{"compound": "Cs2ScInF6", "space_group": "Fm-3m, No. 225", "method": "PET-MAD-S 1.6 (machine-learned potential)", "E_f [eV per atom]": -3.33}
{"compound": "GaAl2AsSb2", "space_group": "P3m1, No. 156", "method": "DFT (LDA)", "average electron effective mass [m_e]": 0.06}